Simulation summary

compound	symmetry	theory	result
monoclinic K3UV2Se6	C2/m	r²SCAN+rVV10	hole effective mass mh* at 8° from the (100) normal 3.5 m_0; hole effective mass along b 3.5 m_0; valence-band hole effective mass at an angle of 8° to c 9.9 m_0
rhombohedral Li4ErY3Se8	R-3m	r²SCAN	mh (∥ ab) 1.9 m_0; effective hole mass along the crystallographic c axis 0.36 m_0
tetragonal LiGaPo2	I-42d	r²SCAN+rVV10	mh (∥ ab) 0.57 m_0; effective hole mass along the crystallographic c axis 0.28 m_0
HfBr4	P2/c	r²SCAN+rVV10	hole mass mh at 2 degrees from [101] 1.2 m_0; hole effective mass along b 1.4 m_0; hole mass mh at 3 degrees from [10−1] 21 m_0
trigonal K3DyV2O8	P-3m1	r²SCAN	mh (∥ ab) 3.3 m_0; effective hole mass along the crystallographic c axis 3.7 m_0
monoclinic Pb2Pt3O8	C2/m	r²SCAN+rVV10	hole effective mass along [100] 0.77 m_0; hole effective mass mh* normal to the (001) plane 2.5 m_0; hole effective mass along b 5.3 m_0
Na5LuMo4O16	I41/a	r²SCAN	mh (∥ ab) 12 m_0; effective hole mass along the crystallographic c axis 14 m_0
HgMnTc2O8	P-3m1	r²SCAN+U+rVV10	mh (∥ ab) 9.5 m_0; effective hole mass along the crystallographic c axis 4.9 m_0